DFT results

1. amorphous ternary oxide containing indium and gallium in a mole ratio of 1 to 2, O vacancy holding one H (charge 0; as H on metal; the missing O was bonded to 1 In and 2 Ga; nearest metals Ga at 1.8 Å, Ga at 1.9 Å, In at 2.5 Å, In at 3.3 Å and Ga at 3.4 Å): HSE (remark: not checked against measurements; a learned potential made the glass) relative energy referenced to the average of the two adjacent charge states (if positive, not stable at any Fermi level) 1.07 eV
2. amorphous InGaZnO4, interstitial H (charge 0; as H on metal; nearest metals Zn at 1.7 Å, Zn at 1.7 Å, Ga at 3.1 Å, Ga at 3.2 Å and Zn at 3.4 Å): HSE (remark: not checked against measurements; a learned potential made the glass; the structure isn't a minimum in HSE06) energy gained per defect on disproportionation into the two neighbouring charge states, positive if this form is never stable, hydride only at -1 2.88 eV
3. amorphous ternary oxide containing gallium and zinc in a mole ratio of 1 to 1, O vacancy holding one H (charge 0; as H on metal; the missing O was bonded to 3 Ga; nearest metals Ga at 1.9 Å, Ga at 2.0 Å, Ga at 2.4 Å, Zn at 2.9 Å and Zn at 3.4 Å): HSE (remark: not checked against measurements; a learned potential made the glass; it may ionize in a larger cell) relative energy referenced to the average of the two adjacent charge states (if positive, not stable at any Fermi level) 0.75 eV
4. a-In–Ga–Zn–O with cation ratio In:Ga:Zn = 1:1:2, O vacancy holding one H (charge 0; as H on metal; the missing O was bonded to 2 In and 2 Zn; nearest metals In at 2.0 Å, Zn at 2.1 Å, In at 2.2 Å, Zn at 2.2 Å and Zn at 3.5 Å): HSE (remark: not checked against measurements; a learned potential made the glass) relative energy referenced to the average of the two adjacent charge states (if positive, not stable at any Fermi level) 0.66 eV